DFT results

According to r²SCAN, Sb2SiTa4 (I4/mcm) has an unscreened Drude plasma energy of 3.29 eV, a minimum unscreened ħω_p over polarizations of 2.63 eV, a ħω of the lowest plasmon of 20.29 eV, an αs (opaque sample) of 47 %, a T_vis of a 10 nm film of 19 % and a hyperbolic window width of 0.00 eV.
At the r²SCAN level, Sc5Ni6Al (Immm) shows an unscreened Drude plasma energy of 4.71 eV, a minimum unscreened ħω_p over polarizations of 4.15 eV, a ħω of the lowest plasmon of 13.65 eV, a plasmonic quality factor −ε1/ε2 at 633 nm of 0.10, an αs (opaque sample) of 40 % and a T_vis of a 10 nm film of 46 %.